## GaSBr in Pmn21
LDA results
remark: doubtful
hole effective mass mh* harmonically averaged over directions: 1.015 m₀

## Sr2Pt3AuSi4 in #115, V(Au)^0, simulation box of 40 atoms
PBEsol results
DOS near EF (about ±0.4 eV): 0.442 states/eV per atom

## MgSc4AgZn2 in #166, (11-20) slab, film 11.9 angstroms in thickness
HSEsol results
vacuum work function: 3.92 eV

## ordered InAs0.25Sb0.75 in #6, Sb(i)^0, 32-atom supercell, referenced to the pure elements
r2SCAN results
formation energy: 2.20 eV

## InGa2P3 in C2/m, (100) surface, 17.9 Å film
r²SCAN+D3(BJ) results
remark: doubtful: it includes the strain energy of another functional's geometry
specific surface energy: 1.00 J/m²

## Ir6CoGa5 in Immm, (001) surface, 12.7 Å film
r2SCAN results
DOS near EF (about ±0.2 eV): 0.334 states/eV per atom
spin polarization near the Fermi level: -1.83 %
largest on-site spin moment: 2.201 Bohr magnetons

## HfZr2SnSe8 in P-3m1, Pb substituting for Sn, 1 in 4
rMS-RPBEl results
remark: doubtful: it includes the strain energy of another functional's geometry
substitution energy: 1.16 eV

## ZrNiAuAl, slab model of the (10-10) surface, ca. 11 Å thick, outermost gold exchanged for zinc
HSE06 results
vacuum work function: 3.52 eV

## Fr2NaAlCl6 in #225, (110) slab, film 7.3 angstroms in thickness
HSE06 results
calculated direct gap Eg,dir: 5.141 eV

## MgPd2Cu in C2/m, Li substituting for Cu, 1 in 8
PBEsol results
remark: doubtful: the cells may differ in a second way, such as a distortion that only some of them made, so their differences needn't come from the stated change
DOS near EF (about ±0.4 eV): 0.228 states/eV per atom

## CuAg3Sn2S4Se2 in P1
r2SCAN results
enthalpy of mixing ΔH_mix from the Cmc21 end members Ag2SnS2Se and Cu2SnS2Se: 1.423 meV atom⁻¹

## V10Mn in #12
HISS results
DOS near EF (about ±0.4 eV): 1.044 states/eV per atom

## RhAl3S6 in R-3, (11-20) surface, 6.0 Å film
SevenNet-l3i5+D3(BJ) (machine-learned potential) results
specific surface energy: 0.77 J/m²

## BaRa3F8 in #221
HISS results
calculated Eg: 8.99 eV

## YScN2 in #47
PBEsol results
incompressibility: 188 GPa

## Cs2AuMnBr6 in #139
r²SCAN+rVV10 results
largest on-site spin moment: 4.011 Bohr magnetons

## Ca2NiZn7 in #115, V(Ca)^0, 30-atom supercell, referenced to the pure elements
PBEsol results
formation energy: 3.08 eV

## Nb4O5 in P42/nmc, Ru substituting for Nb, 1 in 16
HSE03 results
DOS near EF (about ±0.4 eV): 0.170 states/eV per atom

## Ta3S2 in #139, O(i)^0, simulation box of 25 atoms
r²SCAN+D3(BJ) results
max. displacement of host atoms: 0.394 Å

## La2Pd2In in #127, (100) slab, film 3.9 angstroms in thickness
MACE-MPA-0 (machine-learned potential) results
specific surface energy: 0.91 J/m²

## Nb4IrRhAl6 in #164
PET-OMat-S (machine-learned potential) results
shear modulus (VRH average): 95.92 GPa
Young's modulus (Voigt–Reuss–Hill average): 238.7 GPa
highest Gamma-point phonon wavenumber of the calculated cell: 506.2 cm⁻¹
enthalpy of mixing ΔH_mix from the P63/mmc end members Nb2IrAl3 and Nb2RhAl3: 0.604 meV atom⁻¹
νH: 0.244
polycrystalline longitudinal sound velocity: 6.234 km s⁻¹

## CaAgBi in #186, (10-10) slab, film 16.7 angstroms in thickness
PBEsol results
specific surface energy: 0.89 J/m²

## MnSb2 in #205
PBEsol results
wavenumber of the lowest-lying optical phonon at the Brillouin zone centre (negative if imaginary): 39.87 cm⁻¹

## RbNaPb2As2 in #156
MS1 results
remark: doubtful: it includes the strain energy of another functional's geometry
ΔEf: -0.31 eV per atom